1. the reaction chd* → cyclo[CH2CHCHCHCHCH]* + H* on Ru(0001) precovered with 11.8 H per nm², 1.02 nm² cell, chd: 1,3-cyclohexadiene: harmonic transition-state theory on optB88-vdW//rev-vdW-DF2 (remark: the same calculation in rev-vdW-DF2 missed its lab check on clean surfaces' barriers; any barrier to entering the layer is left out; may be too fast, as any rise to the separated fragments isn't counted) log10 of the reaction probability per collision from the gas (300 °C, if the layer doesn't block it) 0.0
2. dissociation of adsorbed HCOOH into adsorbed HCOO and H on (CH3)3CN-precovered Mo(110) (2.9 (CH3)3CN per nm²), cell cross-section 1.75 nm^2: harmonic transition-state theory on RPBE//rev-vdW-DF2 (remark: any barrier to entering the layer is left out) log10 of the reaction probability per collision from the gas (300 °C, if the layer doesn't block it) -8.4